Computed values

Q: What does ωB97M-V/C-PCM//B3LYP-D4 give for Ga-O bond breaking by aqueous HF/H₃O⁺ etchant in the Ga(OH)₂(H₂O)-OSi(OH)₃ cluster model of Ga silicate (reactants plus 3 explicit H2O, preformed etchant complex conc. 1 M, incoming group attaches to the metal first) (remark: this method missed its lab check; the change with temperature is unreliable; the metal has fewer neighbors than in many solids, so may react far more easily than its film; the metal may hold too few waters; ωB97M-V's barriers on metals are below measured ones; forms with a further bridge, which can be much lower, were left out)?
A: The log10 k (Eyring, per bond, k in s⁻¹, 80 °C, 1 M preassociated etchant) is 5.7.

Q: What does ωB97M-V/C-PCM//B3LYP-D4 give for the cleavage of the Si–O bond by aqueous HF₂⁻ in the Si(OH)₂F-OSiH₃ cluster model of SiO₂ (microsolvated by 3 extra waters, 1 mol/L etchant, associative route) (remark: this method missed its lab check; the change with temperature is unreliable)?
A: The log10(k_Eyring/s⁻¹) per bond at 80 °C with 1 mol/L etchant is 5.5.

Task: estimate the DLPNO-CCSD(T)/CBS//B3LYP-D4 plus ωB97M-V/SMD solvation result for the aqueous cleavage of the Al-O bond of Al(OH)2(H2O)-OSi(OH)3 (a cluster model of a silicate of Al) by F⁻ (3 further explicit waters, etchant at 1 mol/L, a path on which the metal first binds the new group) (remark: this method missed its lab check; the change with temperature is unreliable; the metal has fewer neighbors than in many solids, so may react far more easily than its film; the metal may hold too few waters; ωB97M-V's barriers on metals are below measured ones; forms with a further bridge, which can be much lower, were left out).
Answer: log10(k_Eyring/s⁻¹) per bond at 80 °C with 1 mol/L etchant 1.1

Task: estimate the ωB97M-V/C-PCM//B3LYP-D4 result for the Si-O bond-breaking step in wet etching of low-k SiCOH (modeled by the Si(CH₃)(OH)₂-OSiH₃ cluster) by aqueous HF₂⁻ (microsolvated by 3 extra waters, 1 mol/L etchant, associative route) (remark: this method missed its lab check; the change with temperature is unreliable).
Answer: log10(k_Eyring/s⁻¹) per bond at 80 °C with 1 mol/L etchant 2.4

Task: estimate the ωB97M-V/C-PCM//B3LYP-D4 result for acid hydrolysis of the Si–C bond in the low-k organosilicate cluster model SiF₃-CH₃ by aqueous H₃O⁺ (no further explicit waters, etchant at 1 mol/L, direct path with no adduct) (remark: this method missed its lab check; the change with temperature is unreliable; with so few waters the separated reactants lie too high, so the etchant seems too reactive).
Answer: log10(k_Eyring/s⁻¹) per bond at 80 °C with 1 mol/L etchant -14.6 and log10(k_Eyring/s⁻¹) per bond at 160 °C with 1 mol/L etchant -10.5

Q: What does ωB97M-V/C-PCM//B3LYP-D4 give for Si nitride Si-N bond cleavage by F⁻ (Si(NH₂)(OH)₂-NH₂ cluster, water as solvent) (microsolvated by 3 extra waters, 1 mol/L etchant, associative route) (remark: this method missed its lab check; the change with temperature is unreliable; ωB97M-V's Si-N barriers are far below those from measured etch rates)?
A: The log10(k_Eyring/s⁻¹) per bond at 80 °C with 1 mol/L etchant is 2.5.

Task: estimate the r²SCAN-D4/SMD//B3LYP-D4 result for aqueous silicon–hydrogen bond oxidation in the Si(GeH₃)₃–H cluster model of SiGe with H₂O₂ as the oxidant (3 additional explicit water molecules, 1 M etchant, stepwise oxidation) (remark: this method missed its lab check; the change with temperature is unreliable).
Answer: log10(k_Eyring/s⁻¹) per bond at 80 °C with 1 mol/L etchant -3.7

Q: What does PBE0-D3(BJ)/SMD//B3LYP-D4 give for Si–O bond cleavage in SiH(OH)₂–OSiH₃ (HSQ cluster model) by HF in aqueous solution (microsolvated by 3 extra waters, 1 mol/L etchant, associative route) (remark: this method missed its lab check; the change with temperature is unreliable)?
A: The log10(k_Eyring/s⁻¹) per bond at 80 °C with 1 mol/L etchant is 3.1.

Q: What does LC-ωPBE-D3(BJ)/SMD//B3LYP-D4 give for Si-Si bond breaking in Si(OSiH₃)(SiH₃)₂-SiH₃ (cluster model of Si with a native oxide overlayer, etchant: OH⁻, solvent: water) (microsolvated by 3 extra waters, 1 mol/L etchant, associative route) (remark: this method missed its lab check; the change with temperature is unreliable; rough, as its top isn't a saddle)?
A: The log10(k_Eyring/s⁻¹) per bond at 80 °C with 1 mol/L etchant is 3.5.

Task: estimate the ωB97M-V/C-PCM//B3LYP-D4 result for the aqueous cleavage of the Si-O bond of Si(OH)-O at a corner of the prism Si6O9, on the edge between its two triangles, whose other corners bear H (a cluster model of SiO2) by water (helped by H3PO4) (microsolvated by 3 extra waters, 1 mol/L etchant, associative route) (remark: this method missed its lab check; the change with temperature is unreliable).
Answer: log10(k_Eyring/s⁻¹) per bond at 80 °C with 1 mol/L etchant -5.1 and log10(k_Eyring/s⁻¹) per bond at 160 °C with 1 mol/L etchant -4.0

Task: estimate the LC-ωPBE-D3(BJ)/SMD//B3LYP-D4 result for Ge–Si bond cleavage in GeH(SiH₃)₂-SiH₃ (a cluster model of SiGe) by HF in aqueous solution (direct mechanism with no adduct intermediate, 3 additional explicit waters, etchant concentration 1 mol/L) (remark: this method missed its lab check; the change with temperature is unreliable; ωB97M-V's barriers for Ge and SiGe are far above those from measured etch rates).
Answer: log10(k_Eyring/s⁻¹) per bond at 80 °C with 1 mol/L etchant -17.4

Task: estimate the LC-ωPBE-D3(BJ)/SMD//B3LYP-D4 result for the hydrolytic cleavage of the Si-O bond in aqueous Si(OSiH₃)(CH₃)₂-OSiH₃ (a cluster representing a low-k OSG dielectric) (microsolvated by 3 additional waters, in pure water, associative channel) (remark: this method missed its lab check; the change with temperature is unreliable).
Answer: per-bond log10 TST rate (rate in s⁻¹) in water alone at T = 80 °C -8.1 and per-bond log10 TST rate (rate in s⁻¹) in water alone at T = 160 °C -5.9

Task: estimate the ωB97M-V/C-PCM//B3LYP-D4 result for the aqueous cleavage of the Si-O bond of SiH-O at a corner of the cage Si4O6, whose other corners bear H (a cluster model of hydrogen silsesquioxane) by OH⁻ (microsolvated by 3 extra waters, 1 mol/L etchant, associative route) (remark: this method missed its lab check; the change with temperature is unreliable; rough, as its top isn't a saddle).
Answer: log10(k_Eyring/s⁻¹) per bond at 80 °C with 1 mol/L etchant 4.1

Q: What does r²SCAN-D4/SMD//B3LYP-D4 give for the aqueous cleavage of the Si-N bond of SiF3-NHSi(OH)3 (a cluster model of silicon nitride) by OH⁻ (3 further explicit waters, etchant at 1 mol/L, associative path) (remark: this method missed its lab check; the change with temperature is unreliable; ωB97M-V's Si-N barriers are far below those from measured etch rates)?
A: The log10(k_Eyring/s⁻¹) per bond at 80 °C with 1 mol/L etchant is 4.4.

Task: estimate the ωB97M-V/C-PCM//B3LYP-D4 result for the aqueous cleavage of the Si-O bond of Si(OH)F2-OSiH3 (a cluster model of SiO2) by water (helped by acetic acid) (microsolvated by 3 extra waters, 1 mol/L etchant, associative route) (remark: this method missed its lab check; the change with temperature is unreliable).
Answer: log10(k_Eyring/s⁻¹) per bond at 80 °C with 1 mol/L etchant 4.1

Q: What does PBE0-D3(BJ)/SMD//B3LYP-D4 give for Ge-O bond breaking by H₃PO₄(aq) in a cluster model of germanium (Ge(GeH₃)₃-OH) (microsolvated by 3 extra waters, 1 mol/L etchant, associative route) (remark: this method missed its lab check; the change with temperature is unreliable; rough, as its top isn't a saddle)?
A: The log10(k_Eyring/s⁻¹) per bond at 80 °C with 1 mol/L etchant is 3.5 and the log10(k_Eyring/s⁻¹) per bond at 160 °C with 1 mol/L etchant is 3.4.

Task: estimate the ωB97M-V/C-PCM//B3LYP-D4 result for the wet-etch step in which HF and H₃O⁺ in water jointly break the Ge-O bond of the GeO₂ cluster model Ge(OH)₃-OGe(OH)₃ (associative reaction path, 1 M etchant as a preformed complex, 3 added explicit waters) (remark: this method missed its lab check; the change with temperature is unreliable).
Answer: log10 k (Eyring, per bond, k in s⁻¹, 80 °C, 1 M preassociated etchant) 3.2

Q: What does ωB97M-V/C-PCM//B3LYP-D4 give for the solution-phase oxidation by HO₂⁻ of the Si–Si linkage in Si(OH)₃–SiH₃ (a cluster mimicking silicon, with water as solvent) (2 additional explicit water molecules, 1 M etchant, stepwise oxidation) (remark: this method missed its lab check; the change with temperature is unreliable)?
A: The log10(k_Eyring/s⁻¹) per bond at 80 °C with 1 mol/L etchant is 8.6.

Q: What does ωB97M-V/C-PCM//B3LYP-D4 give for water attack on SiH(SiH₃)₂-H (a cluster analogue of silicon) with Si–H bond rupture in aqueous media (direct pathway with no adduct intermediate, in pure water, 2 extra water molecules treated explicitly) (remark: this method missed its lab check; the change with temperature is unreliable)?
A: The per-bond log10 TST rate (rate in s⁻¹) in water alone at T = 80 °C is -11.0 and the per-bond log10 TST rate (rate in s⁻¹) in water alone at T = 160 °C is -8.3.

Q: What does DLPNO-CCSD(T)/CBS//B3LYP-D4 plus ωB97M-V/SMD solvation give for the breaking of the silicon-silicon bond in Si(OH)₃-SiH₃ (a molecular model of silicon) by the NH₂O⁻ ion in water (microsolvated by 3 extra waters, 1 mol/L etchant, associative route) (remark: this method missed its lab check; the change with temperature is unreliable; B3LYP-D4 and ωB97M-V disagree, so the saddle may be misplaced)?
A: The log10(k_Eyring/s⁻¹) per bond at 80 °C with 1 mol/L etchant is 6.0.

Task: estimate the r²SCAN-D4/SMD//B3LYP-D4 result for the aqueous cleavage of the Si-O bond of Si(OH)2-O in the ring Si(OH)2O(Si(OH)2O)3 (a cluster model of SiO2) by HF2⁻ (microsolvated by 3 extra waters, 1 mol/L etchant, associative route) (remark: this method missed its lab check; the change with temperature is unreliable).
Answer: log10(k_Eyring/s⁻¹) per bond at 80 °C with 1 mol/L etchant 5.7

Q: What does LC-ωPBE-D3(BJ)/SMD//B3LYP-D4 give for the aqueous cleavage of the Zn-O bond of Zn(OH)(H2O)2-OGa(OH)2(H2O) (a cluster model of an oxide of In, Ga, Zn or Sn, such as IGZO or ITO) by H2O2 (keeping its O-O bond) (3 extra explicit H2O, [etchant] = 1 M, incoming ligand coordinates to the metal first) (remark: this method missed its lab check; the change with temperature is unreliable; the metal has fewer neighbors than in many solids, so may react far more easily than its film; the metal may hold too few waters; ωB97M-V's barriers on metals are below measured ones; forms with a further bridge, which can be much lower, were left out)?
A: The log10(k_Eyring/s⁻¹) per bond at 80 °C with 1 mol/L etchant is 8.5.

Q: What does LC-ωPBE-D3(BJ)/SMD//B3LYP-D4 give for the Hf(OH)₃-OHf(OH)₃ + 2 HF reaction (aqueous, Hf-O cleavage, HfO₂ cluster model) (reactants plus 3 explicit H2O, preformed etchant complex conc. 1 M, incoming group attaches to the metal first) (remark: this method missed its lab check; the change with temperature is unreliable; the metal has fewer neighbors than in many solids, so may react far more easily than its film; the metal may hold too few waters; ωB97M-V's barriers on metals are below measured ones; forms with a further bridge, which can be much lower, were left out)?
A: The log10 k (Eyring, per bond, k in s⁻¹, 80 °C, 1 M preassociated etchant) is 3.8.

Task: estimate the DLPNO-CCSD(T)/CBS//B3LYP-D4 plus ωB97M-V/SMD solvation result for the aqueous cleavage of the Si-Si bond of SiH2(OH)-Si(OH)3 (a cluster model of silicon) by HF (3 further explicit waters, etchant at 1 mol/L, associative path) (remark: this method missed its lab check; the change with temperature is unreliable).
Answer: log10(k_Eyring/s⁻¹) per bond at 80 °C with 1 mol/L etchant -3.1

Task: estimate the PBE0-D3(BJ)/SMD//B3LYP-D4 result for F⁻-induced scission of the Ge-H bond of GeH(GeH₃)₂-H (a Ge model cluster) in water (direct mechanism with no adduct intermediate, 4 additional explicit waters, etchant concentration 1 mol/L) (remark: this method missed its lab check; the change with temperature is unreliable; ωB97M-V's barriers for Ge and SiGe are far above those from measured etch rates).
Answer: log10(k_Eyring/s⁻¹) per bond at 80 °C with 1 mol/L etchant -12.5

Q: What does LC-ωPBE-D3(BJ)/SMD//B3LYP-D4 give for the aqueous oxidation of the Si-H bond of Si(OSiH3)(SiH3)2-H (a cluster model of silicon's native oxide) by peracetic acid (3 additional explicit water molecules, 1 M etchant, stepwise oxidation) (remark: this method missed its lab check; the change with temperature is unreliable)?
A: The log10(k_Eyring/s⁻¹) per bond at 80 °C with 1 mol/L etchant is -6.2.

Task: estimate the PBE0-D3(BJ)/SMD//B3LYP-D4 result for the reaction of H₃PO₄ with Si(OH)₃–OGe(OH)₃ (model compound for oxidized SiGe) that cleaves the Si–O linkage in aqueous solution (microsolvated by 3 extra waters, 1 mol/L etchant, associative route) (remark: this method missed its lab check; the change with temperature is unreliable).
Answer: log10(k_Eyring/s⁻¹) per bond at 80 °C with 1 mol/L etchant 2.2 and log10(k_Eyring/s⁻¹) per bond at 160 °C with 1 mol/L etchant 1.8

Q: What does r²SCAN-D4/SMD//B3LYP-D4 give for Si nitride Si-N bond cleavage by F⁻ (Si(NHSiH₃)₃-NH₂ cluster, water as solvent) (microsolvated by 3 extra waters, 1 mol/L etchant, associative route) (remark: this method missed its lab check; the change with temperature is unreliable; ωB97M-V's Si-N barriers are far below those from measured etch rates)?
A: The log10(k_Eyring/s⁻¹) per bond at 80 °C with 1 mol/L etchant is 3.6.

Q: What does r²SCAN-D4/SMD//B3LYP-D4 give for the aqueous cleavage of the Si-Si bond of SiH2(OH)-SiH3 (a cluster model of silicon) by OH⁻ (3 further explicit waters, etchant at 1 mol/L, associative path) (remark: this method missed its lab check; the change with temperature is unreliable)?
A: The log10(k_Eyring/s⁻¹) per bond at 80 °C with 1 mol/L etchant is 5.2.

Q: What does PBE0-D3(BJ)/SMD//B3LYP-D4 give for the water-induced splitting of the Si–N linkage of Si(NH₂)₂F-NHSiH₃ (a molecular model of silicon nitride) in aqueous media (microsolvated by 3 additional waters, in pure water, associative channel) (remark: this method missed its lab check; the change with temperature is unreliable; ωB97M-V's Si-N barriers are far below those from measured etch rates)?
A: The per-bond log10 TST rate (rate in s⁻¹) in water alone at T = 80 °C is 3.6 and the per-bond log10 TST rate (rate in s⁻¹) in water alone at T = 160 °C is 3.3.

Q: What does r²SCAN-D4/SMD//B3LYP-D4 give for aqueous-phase OH⁻ attack cleaving the Si–O linkage of a SiF₃-OB(OH)₂ cluster representing borosilicate glass (microsolvated by 3 extra waters, 1 mol/L etchant, associative route) (remark: this method missed its lab check; the change with temperature is unreliable)?
A: The log10(k_Eyring/s⁻¹) per bond at 80 °C with 1 mol/L etchant is 5.1.

Task: estimate the PBE0-D3(BJ)/SMD//B3LYP-D4 result for the aqueous cleavage of the Si-O bond of Si(CH3)(OH)2-OSiH3 (a cluster model of a low-k organosilicate) by HF (3 further explicit waters, etchant at 1 mol/L, associative path) (remark: this method missed its lab check; the change with temperature is unreliable).
Answer: log10(k_Eyring/s⁻¹) per bond at 80 °C with 1 mol/L etchant 0.4